First-principles data

Q: What does r2SCAN+rVV10 give for Cs2H (Pbcn) (remark: the magnetic order is undecided)?
A: The maximum local magnetic moment is 0.05 μ_B, the magnetisation μ0M is 0.07 T and the abs(P(EF)) is 5 %.

Task: estimate the DFT-PBEsol result for Sc5Si9 (scandium silicide) (#38).
Answer: shear modulus 59 GPa and elastic modulus 148 GPa

Q: What does DFT-r2SCAN give for a (111) slab of Mg-In-Ga compound MgInGa2 (#123)?
A: The vacuum work function is 3.95 eV.

Q: What does DFT-HSE06 give for Te3S (P3121)?
A: The theoretical energy band gap is 1.15 eV.

Task: estimate the DFT-r2SCAN result for Mn3FeNi6 (Cm).
Answer: formation enthalpy -0.14 eV atom⁻¹

Task: estimate the DFT-HSE06 result for MnAl3Si2As3Se (#160).
Answer: magnetization M 0.00 μB per atom

Q: What does DFT-r2SCAN give for the (10-17) surface of Ca2Rh3Sb (R-3m)?
A: The surface formation energy is 1.28 J m⁻².

Q: What does r2SCAN+rVV10 give for Y4BiPdSe3 (yttrium bismuth palladium selenide) (#160)?
A: The magnetization M is 0.00 μB per atom.

Q: What does DFT-r2SCAN give for ScAlSi (Cmcm) (spin-orbit: if heavy)?
A: The electrical resistivity due to phonon scattering at room temperature in the direction of highest conductivity (r²SCAN plus any spin-orbit coupling correction) is 7.23 uOhm cm, the ρ_max/ρ_min over directions (r2SCAN, SOC-corrected where applicable) is 3.39, the phonon-limited resistivity at 77 K from the Ziman formula (r2SCAN, including any spin-orbit correction) is 1.56 uOhm cm, the temperature coefficient of the phonon-limited resistivity at room temperature (r2SCAN, with any spin-orbit correction) is 0.385 % per K, the Drude momentum relaxation time of electrons at room temperature in r2SCAN, with any spin-orbit coupling correction included is 12.4 fs and the plasma energy ħω_p calculated with r2SCAN, including any SOC shift is 5.48 eV.

Task: estimate the DFT-r2SCAN result for CoNi2Si6 (cobalt nickel silicide) (#164).
Answer: formation enthalpy -0.41 eV atom⁻¹

Q: What does DFT-PBEsol give for the Ru-Ir compound Ru2Ir (#63) (wavelength: 633, thickness: 10)?
A: The average C_abs/V of a small sphere in water (λ = 400–700 nm) is 6.0 μm² per μm³, the average C_abs/V of a small sphere in water (λ = 700–1350 nm) is 2.1 μm² per μm³ and the avg. imaginary dielectric constant from band-to-band transitions (800–2500 nm) is 72.3.

Task: estimate the DFT-HSE06 result for TiSi3C4 (#156).
Answer: theoretical minimum direct band gap 2.20 eV, D_calc 3.42 g cm⁻³ and energy above the convex hull of competing phases 262 meV/atom

Q: What does r2SCAN, harmonic give for Pr2MgNiO6 (praseodymium magnesium nickel oxide) (#14) (element: Ni)?
A: The RMS displacement of Ni along one axis at 298 K (r2SCAN) is 0.05 angstrom.

Task: estimate the DFT-r2SCAN result for FeB2 (P6/mmm).
Answer: maximum local magnetic moment 3.04 μ_B, magnetisation μ0M 1.57 T, abs(P(EF)) 56 % and energy advantage of parallel spin alignment over the best alternative arrangement 205 meV per magnetic atom

Task: estimate the DFT-r2SCAN result for HgZnGeS4 (#82).
Answer: D_calc 4.92 g cm⁻³, energy above the convex hull of competing phases 29 meV/atom and cohesion energy 3.01 eV atom⁻¹

Task: estimate the DFT-r2SCAN result for Ti3Po2O10 (#15).
Answer: theoretical minimum direct band gap 2.97 eV and theoretical energy gap including spin-orbit interaction 2.67 eV